GGA-PBEsol predicts that Hf2RuNiSi2 in R-3m (remark: doubtful) has a mean density of states in a window of roughly ±0.2 eV centred on EF of 0.275 states/eV per atom.
r²SCAN predicts that Hf2MoSi6 in I4/mmm (constrained to the W2MoSi6 lattice) has a mean density of states in a window of roughly ±0.2 eV centred on EF of 0.451 states/eV per atom.
GGA-PBE gives Ti3VSi4 in Pmmm (+2.4% [100] uniaxial strain, lateral dimensions fixed) a mean density of states in a window of roughly ±0.2 eV centred on EF of 0.661 states/eV per atom.
LAK predicts that HfZrNbN3 in Imm2 (+2% uniaxial strain along [100], other dimensions held) has a mean density of states in a window of roughly ±0.2 eV centred on EF of 0.301 states/eV per atom.
optB88-vdW gives α-ZrSi in Pnma a mean density of states in a window of roughly ±0.2 eV centred on EF of 0.269 states/eV per atom.
PBE+SOC gives LuNi2B2C in I4/mmm a mean density of states in a window of roughly ±0.2 eV centred on EF of 0.506 states/eV per atom.
GGA-PBE predicts that B1 scandium monosulphide (ε_biax = +1.5% in the (110) plane) has a mean density of states in a window of roughly ±0.2 eV centred on EF of 0.551 states/eV per atom, an average Fermi velocity of 6.920 10⁵ m/s, a strain energy Es of 4.240 meV/atom and an average in-plane stress (σxx + σyy)/2 (tensile > 0) of 2.573 GPa.
GGA-PBEsol predicts that gamma titanium monoaluminide (ε_biax = +1.2% in the (100) plane) has a mean density of states in a window of roughly ±0.2 eV centred on EF of 0.910 states/eV per atom, an average Fermi velocity of 3.705 10⁵ m/s, a strain energy Es of 3.272 meV/atom and an average in-plane stress (σxx + σyy)/2 (tensile > 0) of 2.751 GPa.
r2SCAN+D4 predicts that copper(I) gallium oxide in P3m1 (under 2 GPa pressure) (remark: doubtful: the average over energy may be far from the value at the Fermi level itself, and can even change the other way) has a mean density of states in a window of roughly ±0.2 eV centred on EF of 0.338 states/eV per atom.
rev-vdW-DF2 predicts that Ga4SeTe5 in Cm has a mean density of states in a window of roughly ±0.2 eV centred on EF of 0.292 states/eV per atom.
r²SCAN gives InAs2AlN4 in P3m1 a mean density of states in a window of roughly ±0.2 eV centred on EF of 0.101 states/eV per atom.
LDA predicts that VNiSi in F-43m has a mean density of states in a window of roughly ±0.2 eV centred on EF of 1.343 states/eV per atom, an average Fermi velocity of 1.379 10⁵ m/s, a DOS spin polarization near EF of 79.84 % and a maximum local spin moment of 0.848 μB.